DFT results

Within r²SCAN+rVV10, In2SiSe4 [I222] is found to have a static permittivity εs in the screened Coulomb potential of a point charge of 18.3.
Within GGA-PBEsol, KSbS2 [P21/c] is found to have a static permittivity εs in the screened Coulomb potential of a point charge of 8.8.
Within r²SCAN, ZnSb2O4 [P42/mbc] is found to have a static permittivity εs in the screened Coulomb potential of a point charge of 10.8.
Within r²SCAN, Ag3SbS3 [P21/c] is found to have a static permittivity εs in the screened Coulomb potential of a point charge of 14.5.
Within r²SCAN+rVV10, CaLu2ZrSeS5 [Cm] is found to have a static permittivity εs in the screened Coulomb potential of a point charge of 14.9.
Within r²SCAN, BeSiP2 [I-42d] is found to have a static permittivity εs in the screened Coulomb potential of a point charge of 9.8.
RbBaZrNbO6 [P42/mmc] was studied in r²SCAN, where its static permittivity εs in the screened Coulomb potential of a point charge equals 228.3.
Within r²SCAN, HfGe4O10 [Pbcn] is found to have a static permittivity εs in the screened Coulomb potential of a point charge of 14.9.
Within r²SCAN, HfGe2O6 [P-31m] is found to have a static permittivity εs in the screened Coulomb potential of a point charge of 18.0.
Zr8ON10 [R-3m] was studied in r²SCAN, where its static permittivity εs in the screened Coulomb potential of a point charge equals 69.5.
InGeSiSb [Cc] was studied in r²SCAN, where its static permittivity εs in the screened Coulomb potential of a point charge equals 17.8.